r2SCAN on r2SCAN+rVV10 geometries gives a surface Hf atom (bonded to 5 O, and to C of the adsorbate; 1.8 Å below the adsorbate-free surface's top heavy atom) beside intact adsorbed CF2 on hydroxylated monoclinic HfO2(-111) surface (2.3 terminal OH/nm², 2.3 bridging OH/nm²) (coverage 0.76 per nm²) (remark: at best metastable, as a reacted form is lower; a bond of the surface opens) a ground-state partial charge on Hf from Bader analysis of 2.57 e and a Bader atomic charge q(Hf) in the core-hole final state, hole charge counted of 2.66 e.